Calculated properties

HSE predicts that a (100)-oriented surface of CaMgPd [#62] (14.5 Å film) (remark: doubtful: it includes the strain energy of another functional's geometry) has a specific surface energy of 1.0 J m-2. r²SCAN gives Ta4Mn [#87] a cell parameter a of 7.272 Å, a length of lattice vector c of 3.131 Å, a theoretical density of 15.62 g/cm3, an average nearest-neighbor distance of 2.683 Å and a minimum nearest-neighbour distance of 2.683 Å. HSE predicts that the (111) surface of MnSb2 [Pa-3] (7.5 Å film) has a net magnetic moment μ of 1.1 μ_B/atom. HSE gives a (100) film of LaBi3 (about 9 Å thick ({110} on the underlying tetragonal axes), with Mg for the outermost Bi) an electron work function of 3.4 eV. HISS gives BaRh2F12 [P-1] a net magnetic moment μ of 0.3 μ_B/atom. r²SCAN gives Zr2CoNiPd2Ge3 [Amm2] a formation enthalpy of -0.6 eV atom⁻¹. r²SCAN gives Pd12CuSb3 [#123] a cell parameter a of 3.993 Å and a length of lattice vector c of 15.79 Å. HSE gives a (010)-oriented surface of Sc3Hf2ZrN6 [#12] (9.5 Å film) (remark: doubtful: it includes the strain energy of another functional's geometry) a specific surface energy of 3.2 J m-2. r²SCAN+SOC predicts that a (110)-oriented surface of Nb5Te4 [#87] (7.3 Å film) has an electron work function of 3.8 eV. optPBE-vdW predicts that W substituting for Cu in CuPN2 [I-42d] (1 in 8) (remark: doubtful) has a net magnetic moment of the simulation cell (spin only) of 0.997 Bohr magnetons and a max. atomic spin moment ms of 0.607 Bohr magnetons. r²SCAN+rVV10 predicts that a (11-20)-oriented surface of Co3Ni [#166] (4.9 Å film) has an electron work function of 4.5 eV. r²SCAN+SOC predicts that a (11-20)-oriented surface of Zn2WMoN4 [#187] (7.2 Å film) (remark: doubtful: it includes the strain energy of another functional's geometry) has a specific surface energy of 2.7 J m-2. optB88-vdW gives Zr6RuIn [#148] a computed E_gap of 0.0 eV. r²SCAN+D3(BJ) predicts that LiBi3O4At2 [#38] has a V/N of 21 Å^3/atom. rev-vdW-DF2 predicts that a neutral vacant Ir site (Va(Ir)) in Ir2RhAl3 [#123] (24-atom cell) has a D(E) averaged from about 0.4 eV below to about 0.4 eV above EF of 0.279 states/eV per atom. r²SCAN gives a (010)-oriented surface of Hf2NiSi2 [#12] (7.7 Å film) an electron work function of 4.3 eV.